Cu3Al2 (space group I4/mmm), on the lattice of Pd3Al2 by r2SCAN -> N(E) within ~0.2 eV of E$_{F}$ 0.203 states/eV per atom, intraband plasma frequency ω$_{p}$ (isotropic average) 7.165 eV, unscreened plasma energy in the basal plane 7.150 eV, ω$_{p}$ ∥ c 7.194 eV, orientationally averaged ρλ figure of merit 11.83 10⁻¹⁶ Ω m², ab-plane ρ × λ 11.66 10⁻¹⁶ Ω m²